DFT results

| compound | symmetry | case | theory | remark | result |
|---|---|---|---|---|---|
| a-InGaZnO$_4$ (cooling rate 3 K/ps) | - | O atom (bonded to 2 In and 1 Zn at 1.93 to 2.10 Å), quenched, defect-free, sample ID 3 | LAK on r²SCAN geometries | such values missed their lab check; a learned potential made the glass | nuclear quadrupole coupling constant C_Q of ¹⁷O 3.88 MHz |
| gas-phase dissociative ionization e⁻ + Ru(CO)3(NCMe) → Ru(CO)3 + MeCN⁺ + 2 e⁻ | - | NCMe: acetonitrile | r²SCAN-D4//ωB97X-D3(BJ) | not checked against measurements | thermodynamic energy threshold E$_{thr}$ at 0 K 13.21 eV |
| second transition state in the aqueous cleavage of the Si-N bond of Si(OH)2-NH in the ring Si(OH)2NH(SiH2NH)2 (a cluster model of silicon nitride) by HF with H3O⁺ | - | 3 further explicit waters, etchant at 1 mol/L, its parts already together, associative path; at this point: H transfer | B3LYP-D4/C-PCM | - | r(Si–N_leaving) 1.983 Å; unsigned wavenumber of the imaginary mode 847 cm-1 |
| 4H-SiC | P6$_3$mc | Re$_{Si}$, at the k site of Si, total magnetic moment 1 μ_B for q = +2 and 2 μ_B for q = +1 | HISS | such barriers missed their lab check, and real ones can be far lower | classical hole capture barrier at charge +1 from the configuration coordinate diagram 0.01 eV; Marcus-theory energy barrier to hole capture, initial charge +1 0.01 eV |
| perovskite SrZrO3 | - | (001) film at +2% biaxial strain, space group Pnma, pseudocubic axes a ≤ b | r²SCAN+rVV10 | this method missed its lab check; r2SCAN+rVV10 missed a lab check of how strain shifts anatase's soft mode | frequency of the a-polarised soft phonon 120 cm-1; soft-mode frequency along the b axis 120 cm-1; c-axis soft-mode frequency 114 cm-1; relative contribution of the soft mode to the lattice dielectric constant along a 0.29; proportion of the ionic dielectric response along b arising from the soft phonon 0.29; soft-mode fraction of the ionic dielectric constant along c 0.12 |
| dissociation step *CNH$_2$ → *NH$_2$ + *C on the Si-terminated (10-12) facet of TaSi$_2$ | - | - | harmonic transition-state theory on RPBE//rev-vdW-DF2 | the surface itself rearranges | log10(k$_1$/s⁻¹), forward step, T = 200 °C 2.7; log10(k$_1$/s⁻¹), forward step, T = 300 °C 4.5; log10(k$_1$/s⁻¹), forward step, T = 400 °C 5.8; log10 of the backward rate constant in site⁻¹ s⁻¹ at 300 °C and unit coverages 0.2 |
| short-circuited W(110)/Hf$_{0.5}$Zr$_{0.5}$O$_2$(001)/W(110) capacitor with a polar Pca2_1 film | - | 8-cation-plane ordered alloy film, W (bcc) strained to match, abrupt contacts, up-polarized single-domain state, P vs. cubic fluorite, top contact with 1/2 added H per terminal cation | PBEsol on r²SCAN+rVV10 geometries | the same calculation in HSE06 missed its lab check | φ$_{Bn}$ at the interface where P points from the electrode into the film 1.37 eV; electron injection barrier at the electrode to which the polarization points 1.50 eV; hole barrier Φ$_h$ at the interface with negative bound polarization charge 2.68 eV; hole injection barrier at the electrode to which the polarization points 2.55 eV |
| monoclinic HfO$_2$ | - | O$_{i}$–O$_{i}$ complex, charge +1, spin 1/2, about C1 symmetry, nucleus: Hf with 8 O at 2.04 to 2.82 Å, 2.82 Å from the atom with the most spin | HSE | the isotropic part lacks core polarization | smallest-magnitude principal value of the ¹⁷⁷Hf hyperfine tensor 2.86 MHz; ¹⁷⁷Hf HFC principal value A$_{ii}$ (second largest in magnitude) 3.71 MHz; ¹⁷⁷Hf HFC principal value A$_{ii}$ (greatest in magnitude) 9.59 MHz |
| *CH$_3$CH$_2$CH$_2$ → *CH$_3$CHCH$_2$ + *H on t-MoSi$_2$(112) (tetragonal phase, Si-terminated) | - | - | RPBE//rev-vdW-DF2 | the barrier may be too low, as DFT didn't follow the whole path | intrinsic activation energy of the surface step, from the adsorbed reactant 1.89 eV |
| *MoI$_2$ + *H → *MoI + *HI on Mo(110) | - | - | harmonic transition-state theory on optB88-vdW//rev-vdW-DF2 | the same calculation in rev-vdW-DF2 missed its lab check on barriers; a bond is so stretched that an adsorbate may be little more than its pieces; no saddle, and the path may rise further | log10 k$_{fwd}$ (s⁻¹ per site, unit coverages) at 200 °C -11.5; log10 k$_{fwd}$ (s⁻¹ per site, unit coverages) at 300 °C -7.1; log10 k$_{fwd}$ (s⁻¹ per site, unit coverages) at 400 °C -3.9 |
| reaction step from Zn(C$_2$H$_5$)* and RhF$_6$* to Zn(C$_2$H$_5$)F* and RhF$_5$* on the Rh(111) facet | - | - | RPBE//rev-vdW-DF2 | this method puts whole depositions too far uphill | reaction energy with each species adsorbed separately -0.70 eV |
| GaN | - | Ti$_{i}$, total magnetic moment 1 μB for q = +3 and 2 μB for q = +2 | r²SCAN | one vibration describes it poorly; from an extrapolated curve; such values missed their lab check | mean number of phonons emitted (Huang–Rhys factor) on relaxing in charge state +2 from the charge +3 geometry 41 |
| gas-phase electron-impact dissociative ionization B(CF$_3$)Cl$_2$ + e⁻ → Cl⁺ + B(CF$_3$)Cl + 2e⁻ | - | - | ωB97M-V//ωB97X-D3(BJ) | not checked against measurements | thermodynamic energy threshold E$_{thr}$ at 0 K 18.31 eV |
| hydrogenated amorphous SiCN with 39 atomic percent hydrogen (simulated as Si$_{36}$N$_{22}$C$_{28}$H$_{54}$) | - | reaction Si-CH3 + CH3OH → Si-OCH3 + CH4 of one molecule with one Si-CH3 bond, scission of a representative 1.86 Å bond, with 3 N and 1 C around the attacked silicon and 3 H and 1 Si around the leaving carbon, whose other bonds lie 109°, 112° and 113° from it | transition-state theory on r²SCAN+rVV10 | not checked against measurements; the glass is a bond-switching model; no tunnelling or back reaction | log10 of the pre-exponential factor in s⁻¹ at 25 °C, including the zero-point contribution 12.6; log10(k/s⁻¹) at 400 °C, with the molecule already next to the bond -5.9; common logarithm of the rate per bond in s⁻¹ at sorption equilibrium with 1 bar of gas at 400 °C -8.5; log10 of the pre-exponential factor in s⁻¹ at 400 °C, including the zero-point contribution 11.5; log10(k/s⁻¹) at 900 °C, with the molecule already next to the bond 1.2; common logarithm of the rate per bond in s⁻¹ at sorption equilibrium with 1 bar of gas at 900 °C -2.9 |
| gas-phase ion-pair formation e⁻ + tmeda → (CH3)2NCH2CH2⁺ (rearranged) + NMe2⁻ + e⁻ | - | parent molecule: tetramethylethylenediamine | B2GP-PLYP-D3(BJ)//ωB97X-D3(BJ) | not checked against measurements | thermodynamic energy threshold E$_{thr}$ at 0 K 7.37 eV |
| Tl interstitial in hydrogenated amorphous silicon nitride (a-SiN:H, 20 at.% H) | - | defect charge +1, ensemble average over cells | PBEsol on r²SCAN geometries | not checked against measurements; the glass is a bond-switching model; the guest binds to a flaw of the glass in some cells | E$_m$ (10 Å, from lowest-energy site) 2.35 eV |
| splitting of a free BrF$_3$ molecule into neutral BrF$_2$ and F fragments | - | - | CCSD(T)//ωB97X-D3(BJ) | not checked against measurements | BDE at 0 K 2.39 eV |
| Si$_{0.5}$Ge$_{0.5}$(100)-(2×1) with the dangling bond of each dimer atom saturated by one H | - | reaction Ge-H* + Si2H6 → Ge-SiH3* + SiH4, supercell area 1.22 nm², p$_{gas}$ = 10 Pa | transition-state theory on HSE06-D3(BJ)//r²SCAN+rVV10 | r2SCAN+rVV10 missed its lab check on sticking probabilities; one random arrangement of the alloy; with estimated vibrations | base-10 logarithm of the per-site net rate in s⁻¹ at 150 °C, assuming no competing reactions -18.6; base-10 logarithm of the per-site net rate in s⁻¹ at 250 °C, assuming no competing reactions -14.8; base-10 logarithm of the per-site net rate in s⁻¹ at 350 °C, assuming no competing reactions -12.2; base-10 logarithm of the per-site net rate in s⁻¹ at 450 °C, assuming no competing reactions -10.3 |
| reaction Ru(cymene)(chd)* → Ru(cymene)* + chd* on Ru(0001) precovered with 5.0 H per nm² | - | 1.59 nm² cell, chd: 1,3-cyclohexadiene, cymene: p-cymene | rev-vdW-DF2 | this method missed its lab check on clean surfaces' barriers; the search may have missed a lower arrangement of the layer; the path may rise further; only an estimate, as no saddle converged | intrinsic activation energy of the surface step, from the adsorbed reactant 1.16 eV |
| amorphous SiO$_2$ with 4.1×10¹⁴ OH/cm² | - | reaction O-H* + HfCl4 → O-HfCl3* + HCl at a full inhibitor layer of trimethoxy(phenyl)silane (bound by SiPh(OMe)3 + H* → SiC8H11O2* + CH4O; 2.1 per nm²), supercell area 1.45 nm², p$_{gas}$ = 10 Pa | transition-state theory on HSE06-D3(BJ)//r²SCAN+rVV10 | not checked against measurements; one patch of a glass that a learned potential made; the slab has a lower form; with estimated vibrations | base-10 logarithm of the per-site net rate in s⁻¹ at 150 °C, assuming no competing reactions 4.0; base-10 logarithm of the per-site net rate in s⁻¹ at 250 °C, assuming no competing reactions 4.1; base-10 logarithm of the per-site net rate in s⁻¹ at 350 °C, assuming no competing reactions 3.7 |
| clean (001) face of TiSi$_2$ in the C54 structure | - | S atom (bonded to H and C, and to Ti of the surface) of intact adsorbed BuSH, surface coverage 0.64 nm⁻² | r²SCAN on r²SCAN+rVV10 geometries | the thin slab distorts; the surface is metastable, as it has a lower form | ground-state Bader charge of S -0.08 e; final-state partial charge on S from Bader analysis, including the charge of the core hole -0.20 e; core-hole-induced increase in the adsorbate's Bader electron count (overestimates CT) 0.68 |
| polar orthorhombic (Pca21) Hf0.5Zr0.5O2 with Sr on 3.12% of the cation sites and compensating vacancies on 1.56% of the O sites | - | (001) film at 0% biaxial strain, one quasi-random Zr16Hf15SrO63 cell, single domain, axis 1 the long one and 3 along the polarization as counted from fluorite | GGA-PBEsol | not checked against measurements | d$_{33}$,f along the film normal -3.87 pm/V |
| [Cu(C$_6$H$_5$N$_3$)(H$_2$O)$_5$]²⁺ dissolved in water | - | octahedral, doublet, ligand bound by 1 ring N, protonated at ring N; ligand, in any protonation state: benzotriazole | B3LYP-D4/C-PCM with no outer waters | a structure keeps a stray imaginary mode | max. harmonic vib. freq. 3845 cm-1 |
| rutile TiO$_2$/SiO$_2$ (001) superlattice | - | 5 cation layers alternating with 1, unstressed C2/m phase, parent rutile axes with a ≤ b, single-domain state at 0 K, strain held fixed | GGA-PBEsol | the same calculation in r2SCAN+rVV10 missed its lab check; undoped rutile TiO2 comes out much too soft | dielectric constant κ normal to the layers, averaged over the field range ±1 MV/cm 130; induced polarization perpendicular to the layers at E = 1 MV/cm 11.41 μC/cm2; stored energy density at an out-of-plane field of 1 MV/cm 5.41 J/cm³ |